First-principles data

Task: estimate the LDA on r²SCAN+rVV10 geometries result for a free-standing (-111) film of 6 cation layers cut from monoclinic (P21/c) ZrO2 (bare, doped with 2 In for Zr and 1 O vacancy per 44 Å² cell, dopants in the second cation layer) (remark: the same calculation in r2SCAN+rVV10 missed its lab check; includes a move of the O vacancy to the surface).
Answer: In dopant segregation energy referenced to the mid-film position, negative for favorable segregation -0.368 eV per In